Computed values

gas-phase fragmentation of ReCl₃⁺ to Cl⁺ and neutral ReCl₂ | ωB97M-V//ωB97X-D3(BJ) (remark: not checked against measurements) | dissociation energy at 0 K: 7.98 eV
silanol-terminated SiO₂ (α-cristobalite, (101) face) with 4.9 single ≡Si–OH sites per nm², C atom (in C4H14N3Sn; bonded to 3 H and N; one of 4 alike) of the adsorbed product of the step O-Sn(NMe2)3* + NH3 → O-Sn(NH2)(NMe2)2* + HNMe2 (earlier: Sn(NMe2)4 binds at O-H and loses NMe2 as HNMe2), surface concentration Γ = 0.61 nm⁻² | PBEsol ΔSCF on r²SCAN+rVV10 geometries (remark: not checked against measurements; the product may have lower forms) | C 1s BE shift vs. C bonded to 3 H and N in Sn(NMe2)4(g): 0.35 eV
pair of neutral V atoms in vacuum, lowest-energy electronic solution found, vs. two non-interacting atoms | scalar-relativistic Hartree-Fock (remark: not checked against measurements) | two-body interaction energy at 0.5 Å separation: 1004.5 eV | two-body interaction energy at 0.6 Å separation: 532.9 eV | two-body interaction energy at 0.7 Å separation: 287.5 eV | two-body interaction energy at 0.8 Å separation: 164.5 eV | two-body interaction energy at 0.9 Å separation: 98.13 eV | two-body interaction energy at 1 Å separation: 61.33 eV
bare CoSi2(111), ending in a Si-Co-Si trilayer, Si atom (in SiH3; bonded to 3 H, and to Co of the surface) of reacted SiH4 (split into SiH3 (on Co) and H (on Co and Si)), coverage 0.91 per nm² | RPBE ΔSCF on r²SCAN+rVV10 geometries (remark: its lab check passed, but had no case like this; other products may be lower) | Fermi-referenced Si 2p3/2 XPS binding energy calibrated to a single measured peak: 99.22 eV | XPS chemical shift of Si 2p3/2 from the substrate component: -0.27 eV